Computed values

crystal	space group	case	method	calculated bandgap energy [eV]
FeNi4Pd(110) surface	C2/m, no. 12	6.4 Å thick	DFT (LDA)	0.00
FH2K3	Immm, no. 71	-	hybrid DFT (HSE06)	4.86
η-Ti3N2	R-3m	(11-20) surface, 7.5 Å film	DFT (PBEsol)	0.00
Sb2Sc2YZr(100) surface	I4mm, no. 107	8.3 Å thick	r2SCAN+SOC	0.00
As3Fr2	Fmmm, no. 69	-	MN12-SX	0.67
Al5As6In(100) surface	C2, no. 5	6.1 Å thick	EV93	0.65
PbTe3(100) surface	P4/nmm, no. 129	8.9 Å thick	hybrid DFT (HSE06)	0.00
Hf6InPbZn4	I4/mmm, no. 139	-	HSE12s	0.00